First-principles data

compound & symmetry & case & measured & theory & remark & result \\
\hline
SbTe₅ & P2/m & biaxial ε_∥ = +1%, (001) plane & - & DFT-LDA & - & volume 31.5 Å³ per atom \\
In₂Al₃PAs₄ & I-4m2 & under an applied pressure of 8 GPa & - & HSE06 hybrid DFT & - & computed band gap 1.89 eV \\
Au2CS3 & P21/m & - & - & rVV10 & - & volume 21.2 Å³ per atom \\
KNa₃H₂O₂Cl₂ & Pm & - & - & HSE06+BSE & - & binding energy of the lowest direct exciton 1.133 eV; energy of the lowest bright exciton 4.425 eV; refractive index at 589 nm with excitons 1.720 \\
TaZnAl2 & I-4m2 & - & - & r2SCAN meta-GGA & - & density of states within about 0.2 eV of the Fermi level 0.315 states/eV per atom; mean Fermi velocity 6.006 10⁵ m/s; Drude plasma energy (mean over directions) 4.534 eV; Drude plasma energy (in the basal plane) 4.538 eV; Drude plasma energy (along c) 4.527 eV; resistivity times mean free path, ρλ (mean over directions) 15.52 10⁻¹⁶ Ω m² \\
BaCaTe₂ & R3m & - & - & r2SCAN meta-GGA & - & volume 38.0 Å³ per atom \\
calcite-type gallium borate & R-3c & - & - & r2SCAN meta-GGA & - & bulk modulus 213 GPa \\
CuCdGaS₃ & Cm & biaxial ε_∥ = -3%, (001) plane & - & DFT (PBEsol) & without LO-TO splitting & highest zone-center phonon frequency 376 cm⁻¹ \\
CsBi2F7 & Cmmm & at 2.5 GPa & - & DFT (PBEsol) & - & volume 18.6 Å³ per atom \\
HfRhPdSn & F-43m & - & - & SevenNet-0 (machine-learned potential) & - & lowest optical phonon at the zone centre (negative if imaginary) 37.17 cm⁻¹ \\
ZrNbW₂Ge₂ & P4mm & - & - & DFT (PBEsol) & - & lowest optical phonon at the zone centre (negative if imaginary) 102.2 cm⁻¹ \\
CrB-type YGe & - & biaxial ε_∥ = -1.6%, (001) plane & - & PET-OMAD-S (machine-learned potential) & - & volume 21.6 Å³ per atom \\
Co₂Pt₂IrAl & P4mm & with the lattice vectors of Co₂Pt₂NiAl & - & r2SCAN meta-GGA & without LO-TO splitting & highest zone-center phonon frequency 361 cm⁻¹ \\
MgCdBe₄Te₆ & P3m1 & - & - & DFT (PBEsol) & - & elastic constant C13 28.53 GPa; elastic constant C33 111.0 GPa; elastic constant C44 19.61 GPa; Poisson's ratio (Hill average) 0.286; longitudinal speed of sound in a polycrystal 4.051 km/s; transverse speed of sound in a polycrystal 2.217 km/s \\
MnFe₂Ni & I4/mmm & biaxial ε_∥ = -1%, (001) plane & - & MEAM (force field) & - & energy relative to the unstrained cell 1.075 meV/atom; mean in-plane stress, positive in tension -1.522 GPa \\
niobium & R-3m & - & - & vdW-DF3-opt1 & - & density of states within about 0.2 eV of the Fermi level 1.483 states/eV per atom; mean Fermi velocity 5.709 10⁵ m/s \\
MgCdGe₂P₄ & I-4 & - & - & optPBE-vdW & - & mean electron effective mass 0.11 electron masses \\
FePt₄ & I4/m & - & - & DFT (PBEsol) & without LO-TO splitting & highest zone-center phonon frequency 187 cm⁻¹ \\
Sc₃Zr & Pm-3m & - & - & HSE06 hybrid DFT & - & density of states within about 0.2 eV of the Fermi level 1.253 states/eV per atom \\
MnPt₅ & Cmmm & - & - & PET-OMat-S (machine-learned potential) & - & bulk modulus 191 GPa \\
copper(I) tetracyanoborate & P-43m & -3% [001] uniaxial strain & unstrained CuBC4N4 (P-43m): density = 1.94 g/cm³ (experimental density, not X-ray) & r2SCAN meta-GGA & - & density 1.903 g/cm³; mean distance to the nearest neighbour 1.273 Å; shortest distance from B to its first shell of neighbours 1.583 Å; longest distance from B to its first shell of neighbours 1.583 Å; mean transverse strain 1.382 % \\
InAl₃PSb₃ & R3m & - & - & HSE06 hybrid DFT & - & mean electron effective mass 0.12 electron masses \\
Rh₅Au₄ & I4/mmm & - & - & SCAN & - & density of states within about 0.4 eV of the Fermi level 1.440 states/eV per atom \\
SnS₃ & P4/mmm & - & - & PET-OMat-S (machine-learned potential) & - & lowest optical phonon at the zone centre (negative if imaginary) 76.59 cm⁻¹ \\